Simulation summary

Q: What does r2SCAN+rVV10 give for the reaction In(CH3)3(g) + H* → In(CH3)2* + CH4(g) (exchange with a surface group; the molecule's C atom bonds to the surface group's H atom, and the rest of the molecule stays on the surface) at a surface In atom on H-covered InN(0001) surface (H on 3 of every 4 surface atoms, 1.30 nm² slab cell) (remark: a carrier lies partly on the slab's underside; its electronic state is in doubt; other bonds change too; the product isn't quite the equation's)?
A: The ZPE(separated products) − ZPE(separated reactants) is 0.15 eV.

Q: What does r2SCAN+rVV10 give for the ligand transfer F* + GeCl4 → Cl* + GeFCl3, which hands Cl to a top Mg atom (originally bonded to 5 F) on MgF2(110) (1.58 nm² cell) (remark: the ligand ends on another atom)?
A: The ZPVE correction to ΔE_rxn (separated products relative to separated reactants) is 0.00 eV.

Task: estimate the r2SCAN+rVV10 result for the ligand transfer F* + BCl3 → Cl* + BFCl2, which hands Cl to a top Al atom (originally bonded to 2 O and 2 F; already with 2 Cl in place of as many F) on fluorinated alpha-Al2O3(0001), 10.2 F/nm² (in-plane supercell area: 1.37 nm2) (remark: the ligand ends on another atom; the starting surface has a lower form).
Answer: ZPVE correction to ΔE_rxn (separated products relative to separated reactants) 0.01 eV

Q: What does r2SCAN+rVV10 give for the reaction Si2H6(g) → Si2H5* + H* (dissociative adsorption; Si2H5 goes to the Ge atom and H to the B atom) at the two atoms of one dimer (bare Ge and bare B) on clean Ge(001)-2×1 (2.56 nm² cell) (remark: one fragment hasn't reached its own site; other bonds change too)?
A: The change in zero-point energy from the separated reactants to the product is 0.03 eV.

Q: What does r2SCAN+rVV10 give for the etch step (*N)SiF3 + HF(g) → *NH + SiF4(g) (HF breaking the last Si-N back bond, with a neighbouring group of the surface as the proton's relay; once the site has reacted with 2 HF) on a-Si3N4 with 4.3 NH2/nm² and 4.3 NH/nm² (scission of the 1.68 Å bond at the Si with starting bonds Si-F 1.57, 1.58, 1.59 Å and Si-N 1.68 Å, in-plane cell area 1.16 nm²) (remark: its edge-sharing tetrahedra may be unusually reactive; one patch of a glass that a learned potential made; one site of one small amorphous model; the reference surface relaxed to a lower form; the surface is metastable, as it has a lower form)?
A: The ΔE_ZPE (separated reactants → separated products) is 0.08 eV.

Task: estimate the r2SCAN+rVV10 result for the etch step F2(g) → 2 F (together on its neighbour Si), with the surface's Si-Si and Si-Ge parted, and Si-Ge formed (the first reaction of F2 near the Si-Si back bond of (*Ge)(*GeH)(*Si)SiH) on Si0.5Ge0.5(100)-(2×1), with one H on each dimer atom (near the site: one Si that starts bonded to Si at 2.36, Si at 2.36, Si at 2.39 and Ge at 2.41 Å, 1.22 nm² cell) (remark: one random arrangement of the alloy).
Answer: ΔZPE_rxn (separated reactants → product) 0.06 eV

Q: What does r2SCAN+rVV10 give for the etch step (*Si)(*SiF)SiF2 + Cl(g) → (*Si)SiClF2 + *SiF• (Cl• breaking the Si-Si chain bond; once the site has reacted with 1 F2) on Si(110) with one F bonded to every outermost Si atom (in-plane supercell area: 1.25 nm2) (remark: without the halogen atom's spin-orbit coupling)?
A: The ΔE_ZPE for the reaction, from isolated reactants to product is 0.04 eV.

Task: estimate the r2SCAN+rVV10 result for the etch step *ZrF3 + HF(g) → *ZrF3-F + H (on 1 F) (HF splitting its H-F bond; once the site has reacted with 3 HF) on bare (001) surface of monoclinic ZrO2 (lateral cell size: 1.07 nm²) (remark: other bonds change too; the product isn't quite the equation's; the surface is metastable, as it has a lower form).
Answer: ΔZPE_rxn (separated reactants → product) 0.08 eV

Q: What does r2SCAN+rVV10 give for the etch step Cl2(g) → 2 Cl (each on 1 Ta) (Cl2 breaking its Cl-Cl bond) on bare cubic TaN(100), distorted (in-plane supercell area: 1.54 nm2) (remark: its electronic state is in doubt; the ideal slab's distortion is peculiar to this cell)?
A: The ΔE_ZPE for the reaction, from isolated reactants to product is 0.05 eV.

Q: What does r2SCAN+rVV10 give for the reaction Si-N + HCl → Si-Cl + H-N of one molecule with one Si-N bond in Hf2Si2O5N2 with an amorphous structure (at one 1.78 Å bond picked for a low product and as typical, with the attacked Si bonded to 3 O and 1 N, and the leaving N to 3 Si at angles of 116° and 120° to the bond) (remark: a learned potential made the glass; the molecule falls apart with no barrier)?
A: The ZPE-corrected minus uncorrected reaction energy (both measured from the free gas and the empty glass) is 0.18 eV.

Task: estimate the r2SCAN+rVV10 result for the reaction Ga(C2H5)3(g) + H* → Ga(C2H5)2* + C2H6(g) (exchange with a surface group; the molecule's C atom bonds to the surface group's H atom, and the rest of the molecule stays on the surface) at a surface Al atom on H-covered AlN(0001) (H on three top atoms in four, 1.00 nm² cell) (remark: other bonds change too).
Answer: ZPE(separated products) − ZPE(separated reactants) 0.09 eV

Q: What does r2SCAN+rVV10 give for the etch step *ReO2 + *O → ReO3(g) (the Re is an adatom, and takes O from the terrace) on Re(0001) with 3.8 O/nm² on the terrace (in-plane supercell area: 1.05 nm2) (remark: the open-shell product is less sure)?
A: The ZPVE correction to the reaction energy to the isolated products is -0.02 eV.

Task: estimate the r2SCAN+rVV10 result for the reaction Zn-O + NH3 → Zn-NH2 + H-O of one molecule with one Zn-O bond in amorphous InGaZnO4 (at one 1.97 Å bond picked for a low transition state, with the attacked Zn bonded to 5 O, and the leaving O to 2 Zn, 1 Ga and 1 In at angles of 91°, 104° and 148° to the bond) (remark: a learned potential made the glass; other bonds change too; the attacked bond doesn't fully break; includes a lasting rearrangement of the glass).
Answer: ZPE-corrected minus uncorrected reaction energy (both measured from the free gas and the empty glass) 0.11 eV

Q: What does r2SCAN+rVV10 give for the reaction La-O + HCl → La-Cl + H-O of one molecule with one La-O bond in La2Si2O7 with an amorphous structure (local geometry of one site picked for a low-energy final state: 2.16 Å bond from the attacked La (6 O ligands) to the leaving O (bound to 3 La, angles to the bond 127° and 138°)) (remark: a learned potential made the glass; other bonds change too; the molecule falls apart with no barrier; the attacked bond doesn't fully break)?
A: The ZPE-corrected minus uncorrected reaction energy (both measured from the free gas and the empty glass) is 0.15 eV.

Q: What does r2SCAN+rVV10 give for the reaction Si-O + HCl → Si-Cl + H-O of one molecule with one Si-O bond in amorphous MgSiO3 (at one 1.57 Å bond picked for a low transition state, with the attacked Si bonded to 4 O, and the leaving O to 1 Si and 1 Mg at an angle of 117° to the bond) (remark: a learned potential made the glass; other bonds change too; the molecule splits at another bond first; the attacked bond doesn't fully break)?
A: The ZPE-corrected minus uncorrected reaction energy (both measured from the free gas and the empty glass) is 0.18 eV.

Task: estimate the r2SCAN+rVV10 result for the reaction SiCl3* → SiCl2* + Cl* (further dissociation; following Si2Cl6 → SiCl3* + SiCl3*; the grafted Si is bonded to one Ge of the surface; SiCl3 = trichlorosilyl) on bare Ge(100) with asymmetric dimers in a p(2×2) arrangement (1.28 nm² simulation cell).
Answer: difference in zero-point energy between products and reactants (products minus reactants) -0.01 eV

Task: estimate the r2SCAN+rVV10 result for the etch step *PdBr + *Br → PdBr2(g) (the Pd is an adatom, and takes Br from the terrace) on Pd(111) with 3.8 Br per nm² on its terrace (1.05 nm² cell) (remark: r2SCAN+rVV10's magnetism here may be an artefact; the open-shell product is less sure).
Answer: ZPVE correction to the reaction energy to the isolated products -0.02 eV

Q: What does r2SCAN+rVV10 give for the reaction In (adatom) + Si (top layer) → In (top layer) + Si (adatom) (an adatom's exchange into the top layer) on 2×1-reconstructed clean Si(001) surface at +1.5% biaxial in-plane strain (2.44 nm² simulation cell) (remark: its electronic state is in doubt)?
A: The difference in zero-point energy between products and reactants (products minus reactants) is 0.00 eV.

Q: What does r2SCAN+rVV10 give for the reaction OH* + HCOOH → O2CH* + H2O (surface group's replacement) on hydroxylated wurtzite ZnO(0001) surface with a bridging OH density of 5.6 nm⁻² (1.08 nm² simulation cell) (remark: the polar slab has an unscreened field; the product isn't quite the equation's)?
A: The ZPE(separated products) − ZPE(separated reactants) is -0.03 eV.

Q: What does r2SCAN+rVV10 give for the reaction GaCl2* + H* → GaCl* + HCl(g) (elimination from an adsorbed fragment; the group's Cl leaves with the other site's H) at two bonded surface atoms (Ga-H and N-GaCl2) on otherwise unpassivated GaN(10-10) surface (1.32 nm² simulation cell) (remark: the surface rearranged as it relaxed)?
A: The zero-point correction to ΔE_rxn, to the separated products is -0.06 eV.

Q: What does r2SCAN+rVV10 give for the etch step Cl2(g) → Cl (on 1 Ga) + Cl (on 1 Sb) (Cl2 breaking its Cl-Cl bond) on pristine GaSb(110) (lateral cell size: 1.58 nm²)?
A: The ΔZPE_rxn (separated reactants → product) is 0.02 eV.